Task: estimate the rev-vdW-DF2//PBE0-D3(BJ) result for the gas-phase reaction Al(C2H5)2(CH3O) → AlH(C2H5)(CH3O) + C2H4 (remark: the same calculation in ωB97M-V missed its lab check).
Answer: reaction enthalpy at 298 K 111.9 kJ mol⁻¹

Task: estimate the HSE06 (relaxed in HSE06) result for an O vacancy in amorphous In-Ga-Zn oxide (In:Ga:Zn = 2:1:3) (remark: a learned potential made the glass; not checked against measurements).
Answer: standard deviation over samples of the long-range migration barrier from the deepest site, charge +2 0.28 eV

Task: estimate the r2SCAN+rVV10 result for the P21/c phase of Hf0.5Zr0.5O2 (polar-phase (111) in-plane lattice, ε∥ = +1%, this phase in its lowest-energy epitaxial orientation, single quasirandom Hf16Zr16O64 supercell) (remark: not checked against measurements).
Answer: energy difference from the polar Pca2_1 film, E − E_film(Pca2_1) 22.5 meV per formula unit

Q: What does scalar-relativistic r2SCAN give for an isolated Ca⁰–Tl⁰ atom pair (ΔE = E_pair − ΣE_atom, lowest electronic state identified) (remark: not checked against measurements)?
A: The interaction energy ΔE_int at 0.3 Å is 9236.8 eV, the interaction energy ΔE_int at 0.35 Å is 6215.5 eV, the interaction energy ΔE_int at 0.4 Å is 4290.7 eV, the interaction energy ΔE_int at 0.45 Å is 3039.8 eV, the interaction energy ΔE_int at 0.5 Å is 2216.6 eV and the interaction energy ΔE_int at 0.6 Å is 1257.5 eV.